With r2SCAN+rVV10, we obtain for the reaction Si-O + HCl → Si-Cl + H-O of one molecule with one Si-O bond in Si₄₀O₄₀N₁₈C₁₀H₁₄ model of amorphous SiOCN with 11 at.% hydrogen (single typical site: bond length 1.6 Å, Si under attack with 4 O neighbors, departing O with 2 Si neighbors and a bond angle of 142°) (remark: the glass is a bond-switching model) a zero-point energy correction to the pre-reaction complex energy (relative to the free gas and the empty glass) of 0.06 eV.
Calculations on the reaction Ge-Se + H2 → Ge-H + H-Se of one molecule with one Ge-Se bond in GeSe₂ with an amorphous structure (for one 2.56 Å Ge–Se bond chosen for its low-energy transition state, attacked Ge coordinated by 2 Se, leaving Se by 2 Ge, Ge–Se–Ge angle 111°) with r2SCAN+rVV10 (remark: a learned potential made the glass) yield a zero-point energy correction to the pre-reaction complex energy (relative to the free gas and the empty glass) of 0.10 eV.
With r2SCAN+rVV10, we obtain for the reaction S-S + H2O → S-OH + H-S of one molecule with one S-S bond in GeS₂ with an amorphous structure (one bond chosen as typical (2.06 Å), attacked S coordinated by 1 S and 1 Ge, leaving S by 1 S and 1 Ge, angle to the bond 102°) (remark: a learned potential made the glass) a zero-point energy correction to the pre-reaction complex energy (relative to the free gas and the empty glass) of 0.07 eV and a zero-point energy correction to the reaction energy (relative to the free gas and the empty glass) of 0.02 eV.
With r2SCAN+rVV10, we obtain for the reaction Si-CH3 + CH3OH → Si-OCH3 + CH4 of one molecule with one Si-CH3 bond in OSG network (SiCOH) of composition Si₃₀C₁₀O₅₅H₃₀ with a third as many CH3 groups as silicon atoms (single site chosen for a low-energy product: bond length 1.83 Å, Si under attack with 3 O and 1 C neighbors, departing C with 3 H and 1 Si neighbors and angles to the bond of 110°, 111° and 112°) (remark: the glass is a bond-switching model) a zero-point energy correction to the pre-reaction complex energy (relative to the free gas and the empty glass) of 0.05 eV, a ZPE correction to the barrier measured from the separated reactants (free gas and empty glass) of -0.02 eV and a ΔE_ZPE for the reaction of the free gas with the empty glass, with the by-product removed to the gas phase of -0.02 eV.
With r2SCAN+rVV10, we obtain for the reaction Zn-O + NH3 → Zn-NH2 + H-O of one molecule with one Zn-O bond in InGaZnO₄ with an amorphous structure (at one 1.97 Å bond picked for a low transition state, with the attacked Zn bonded to 5 O, and the leaving O to 2 Zn, 1 Ga and 1 In at angles of 91°, 104° and 148° to the bond) (remark: a learned potential made the glass; other bonds change too; includes a lasting rearrangement of the glass) a zero-point energy correction to the pre-reaction complex energy (relative to the free gas and the empty glass) of 0.14 eV.